Calculated properties

We ran HSE06 on a neutral Nb vacancy defect (VNb) in NbZn₂Ga [P4/mmm, #123] (32-atom supercell, elemental reference states) (remark: doubtful: it includes the strain energy of another functional's geometry) and found that its ΔE_f is 1.61 eV.

We ran PBEsol on BaAs₃ (010) [P2₁/c, #14] (7.8 Å thick) and found that its ionisation energy is 3.83 eV.

When a 2D form of NbWSSe₃ [Pmn2₁, #31] (1L) is calculated with optB88-vdW, the electronic DOS in a window of about ±0.2 eV centered on the Fermi energy is 0.471 states/eV per atom.

When Cs₂ZnF₅ [P4/mmm, #123] is calculated with PBEsol (remark: doubtful: the average over energy may be far from the value at the Fermi level itself, and can even change the other way), the electronic DOS in a window of about ±0.4 eV centered on the Fermi energy is 0.639 states/eV per atom.

When Ca₂AgGaSe₄ [I4̄2m, #121] is calculated with HSE06, the theoretical E_g is 2.30 eV.

We ran MACE-MPA-0 (machine-learned potential) on Sr₂Pb₂SiGe [Pmn2₁, #31] and found that its cell volume per atom is 29.3 Å³/atom.

We ran r²SCAN on K₂TeI₃Br [Fmm2, #42] and found that its theoretical E_g is 1.66 eV.

When a neutral Ta vacancy defect (VTa) in TaWS₂Se₂ [P3m1, #156] (24-atom supercell, elemental reference states) is calculated with PET-MAD-S 1.6 (machine-learned potential) (remark: doubtful: it includes the strain energy of another functional's geometry), the ΔE_f is 4.34 eV.

When I substituting for Se (site 2 of 3) in TaWSSe3 [P-3m1] (1 in 18) is calculated with rVV10, the electronic DOS in a window of about ±0.4 eV centered on the Fermi energy is 0.345 states/eV per atom.

We ran LDA on an Al atom occupying a Sn lattice site (AlSn) (site 1 of 2) in Mn₂FeSn₃ [Cmmm, #65] (site fraction 1/18) and found that its electronic DOS in a window of about ±0.4 eV centered on the Fermi energy is 0.665 states/eV per atom, its electron spin polarization in an energy window around E_F is -29.32 %, its net spin magnetisation per cell is 37.5 Bohr magnetons and its maximum atom-resolved spin moment is 2.388 Bohr magnetons.

We ran r²SCAN on the (010) surface of WTi2VC4 [C2/m] (7.5 Å film) and found that its electronic DOS in a window of about ±0.2 eV centered on the Fermi energy is 0.417 states/eV per atom.

When a neutral Sc vacancy (next to 2 Sc, 2 Si and 10 Zn) in Sc2Zn3Si [Fmmm] (36-atom cell) is calculated with HSE06, the electronic DOS in a window of about ±0.4 eV centered on the Fermi energy is 0.416 states/eV per atom.

When TiV₂ [Fd3̄m, #227] is calculated with r²SCAN+rVV10, the electronic DOS in a window of about ±0.4 eV centered on the Fermi energy is 2.230 states/eV per atom.

When a Zr atom occupying a Hf lattice site (ZrHf) (8-fold site) in Hf₅In₃ [P6₃/mcm, #193] (site fraction 1/20) is calculated with MS0, the electronic DOS in a window of about ±0.4 eV centered on the Fermi energy is 0.839 states/eV per atom.

We ran HSE06 on BaCuO₂ (101̄0) [P3₁21, #152] (16.3 Å thick) and found that its theoretical E_g is 0.00 eV.

When Te substituting for Br (next to 2 Mg and 1 Ni) in Mg2NiBr6 [C2/m] (1 in 18) is calculated with LDA+U, the net spin magnetisation per cell is 4.999 Bohr magnetons and the maximum atom-resolved spin moment is 1.606 Bohr magnetons.

When RbRuCl₆ [R3̄m, #166] is calculated with r²SCAN+D3(BJ)-ATM, the theoretical maximum gap around the Fermi energy is 0.795 eV and the theoretical HOMO-LUMO gap is 0.795 eV.

We ran HSEsol on Mg₄Cu₂Zn (0001) [R3̄m, #166] (14.1 Å thick) (remark: doubtful: it includes the strain energy of another functional's geometry) and found that its surface formation energy is 0.92 J/m².

When TiCo₄Ge₆ (001) [I4̄2m, #121] (12.7 Å thick) is calculated with LDA (remark: doubtful: it includes the strain energy of another functional's geometry), the surface formation energy is 1.82 J/m².

We ran WC on a neutral native O interstitial (Oᵢ) in ScSi₂TaO₈ [I4̄, #82] (cell size N_atoms = 24) and found that its theoretical maximum gap around the Fermi energy is 3.295 eV and its theoretical HOMO-LUMO gap is 3.295 eV.

We ran PBEsol on Hg₂Zn₃S₄Se [Cm, #8] and found that its theoretical E_g is 0.61 eV.

We ran rMS-RPBEl on TiTaNb₂C₃ (112̄0) [R3m, #160] (7.8 Å thick) and found that its electronic DOS in a window of about ±0.2 eV centered on the Fermi energy is 0.575 states/eV per atom.

When Cs₂Y₂S₃Te (112̄0) [P3m1, #156] (6.2 Å thick) is calculated with PBEsol, the electron affinity χ is 2.28 eV.

When Co₃Sn₄ [R3̄m, #166] is calculated with PBEsol (remark: without LO-TO splitting), the ω_max(Γ) is 223 1/cm.

When Hf₂GaN (101̄0) [P6₃/mmc, #194] (5.5 Å thick) is calculated with HSE12, the electronic DOS in a window of about ±0.2 eV centered on the Fermi energy is 0.184 states/eV per atom.

When Zr₃SnSi [Cmmm, #65] is calculated with MACE-MPA-0 (machine-learned potential), the formation energy is -0.67 eV per atom.

We ran HSE06 on Bi substituting for Te (site 2 of 2) in Pb4SnSe2Te3 [C2/m] (1 in 9) (remark: doubtful: it includes the strain energy of another functional's geometry) and found that its substitutional energy is 1.75 eV.

When a 2D form of TaSn₂Se₆ [C2/m, #12] (layer count 2) is calculated with MS-PBEl, the work function Φ is 5.19 eV.

We ran r²SCAN+D3(BJ) on a 2D form of AsSe₂ [C2, #5] (layer count 2) (remark: doubtful) and found that its ionisation energy is 5.31 eV.

We ran r²SCAN on a neutral Ta vacancy defect (VTa) (next to 12 Al) in Ta₂CuAl₅ [P4/mmm, #123] (32-atom supercell, elemental reference states) and found that its ΔE_f is 1.14 eV.

When CoPdGe₂Si₂ (112̄0) [R3m, #160] (7.9 Å thick) is calculated with SG4 (remark: doubtful: it includes the strain energy of another functional's geometry), the surface formation energy is 1.32 J/m².

When a Pb atom occupying a Ge lattice site (PbGe) in TiRh₄Zn₂Ge [P4/mmm, #123] (site fraction 1/4) is calculated with PBEsol, the substitutional energy is 1.94 eV.